Simulation summary

Compound, Symmetry, Theory, Electron effective mass [m_e]
C₂₃H₁₂F₃NO₆S₄, #2, LDA, 4.68